Compound; Symmetry; System; Functional; Result
InGaPAs; R3m; (11-20) facet, 8.3 Å thick film; PET-OMat-S (machine-learned potential); surface energy 0.55 J/m2
CrSi; P63/mmc; (11-20) facet, 8.3 Å thick film; LDA; total magnetic moment per atom 0.96 μB per atom